Computed values

In3Ga2BSb6 (P3m1) / AM05 (remark: doubtful: it includes the strain energy of another functional's geometry) / formation energy: 0.10 eV per atom
BaCdZn₂ (No. 160) / vdW-DF-cx / formation energy: -0.17 eV per atom
Lu₃FeO₆ (No. 36) / LAK (remark: doubtful: it includes the strain energy of another functional's geometry) / formation energy: -3.38 eV per atom
Ta₂NbW₂Si₄ (No. 12) / PET-OMAD-S (machine-learned potential) / formation energy: -0.30 eV per atom
Cs2PbHfSe4 (P2/m) / SCAN+rVV10 / formation energy: -1.25 eV per atom
BaSr₅ZrO₈ (No. 71) / HSE06 / formation energy: -2.98 eV per atom
Ti₂Fe₂In (No. 127) / TM (remark: doubtful: it includes the strain energy of another functional's geometry) / formation energy: -0.14 eV per atom
MgCd₅ZnTe₇ (No. 160) / LDA (remark: doubtful: it includes the strain energy of another functional's geometry) / formation energy: -0.33 eV per atom
Ca₅MnSe₆ (No. 12) / PBEsol / formation energy: -1.71 eV per atom
Nb₅Al₃C (No. 193) / r²SCAN / formation energy: -0.47 eV per atom
Sr₂Ge₃S₈ (No. 12) / LDA (remark: doubtful: it includes the strain energy of another functional's geometry) / formation energy: -0.94 eV per atom
Be₂SnPbPAs₃ (No. 1) / PET-OMat-S (machine-learned potential) / formation energy: -0.11 eV per atom